First-principles data

crystal & case & method & remark & reaction enthalpy at 298 K [eV] \\
\hline
the reaction TiF4(g) + 6 SiH3Cl(g) → TiSi2(s) + SiF4(g) + 3 SiH2Cl2(g) + 6 H2(g) & - & ωB97M-V with measured sublimation enthalpies and rev-vdW-DF2's formation energy of the solid & this method missed its lab check & -2.73 \\
the reaction Cu(hfac)(cod)(g) + 1/2 H2(g) → Cu(s) + Hhfac(g) + cod(g) & Hhfac: hexafluoroacetylacetone (enol), cod: 1,5-cyclooctadiene, hfac: hexafluoroacetylacetonate & ωB97M-V with measured sublimation enthalpies & this method missed its lab check & 0.04 \\
5 Mo(C$_6$H$_6$)$_2$ + 3 SiCl$_4$ + 6 H$_2$ → Mo$_5$Si$_3$ + 10 C$_6$H$_6$ + 12 HCl (Mo$_5$Si$_3$ solid, all other species gaseous) & - & ωB97M(2) with measured sublimation enthalpies and rev-vdW-DF2's formation energy of the solid & the same calculation in ωB97M-V missed its lab check & -0.62 \\